According to BLYP, NbTa₂HfC₄ (Cmmm, No. 65) (remark: doubtful: it includes the strain energy of another functional's geometry) has a formation energy of -0.81 eV per atom.

According to SevenNet-0 (machine-learned potential), CoRh (C2/m, No. 12) has a formation energy of 0.02 eV per atom.

According to GGA-PBE, Nb₃Hf₂CN₄ (Cm, No. 8) has a formation energy of -1.37 eV per atom.

According to rVV10, HfZrS3Te (Cm) has a formation energy of -1.46 eV per atom.

According to SevenNet-l3i5 (machine-learned potential), K3RbTa4O12 (C2) has a formation energy of -2.65 eV per atom.

According to PW91, half-Heusler NiHfSi (remark: doubtful: it includes the strain energy of another functional's geometry) has a formation energy of -0.79 eV per atom.

At the SevenNet-l3i5 (machine-learned potential) level, Cd₅ZnO₆ (P31m, No. 157) shows a formation energy of -1.08 eV per atom.

According to PET-MAD-S 1.6 (machine-learned potential), Mg6SiSnGe (Imm2) has a formation energy of -0.26 eV per atom.